Simulation summary

With MACE-MPA-0 (machine-learned potential), we obtain for Zr₄TiC₂Se in P6̄m2 a bulk elastic modulus of 133 GPa.

Calculations on Sc4SnAsTe2 in P2/m (on the lattice of Sc4GeAsTe2) with r2SCAN meta-GGA yield a bulk elastic modulus of 86 GPa.

With DFT (PBEsol), we obtain for Au₂Al₂SeS₃ in C2 a bulk elastic modulus of 51 GPa.

With PET-OMat-S (machine-learned potential), we obtain for Sc₃Ni₄Zn₂ in C2/m a bulk elastic modulus of 105 GPa.